DFT results

indium telluride chloride [Pm] by optB86b-vdW => V/N 33.0 A^3/atom
ZnLiSiPN4 [I-4] by r2SCAN+rVV10 => V/N 9.6 A^3/atom